DFT results

- the gas-phase dissociative electron attachment e⁻ + SeH(hmds) → Se(hmds)⁻ + H, hmds: bis(trimethylsilyl)amido: ωB97M-V//ωB97X-D3(BJ) (remark: not checked against measurements) thermochemical threshold E<sub>th</sub>(0 K) 0.85 eV
- gas-phase dissociative ionization e⁻ + V(NtBu)I3 → V(NtBu)I2 + I⁺ + 2 e⁻: r2SCAN-D4//ωB97X-D3(BJ) (remark: not checked against measurements; the double hybrid and the other functionals disagree; includes a large, rough spin-orbit shift) thermochemical threshold E<sub>th</sub>(0 K) 12.86 eV